Computed values

optB88-vdW run on TlAlSSe [R3m], +2.25% biaxial strain in the (0001) plane, other dimensions held (remark: without LO-TO splitting) finished: top zone-centre optical mode = 336 1/cm
PBEsol+D3(BJ)-ATM run on GeSiC2 [P-6m2], +0.5% uniaxial strain along [0001] (remark: without LO-TO splitting) finished: top zone-centre optical mode = 937 1/cm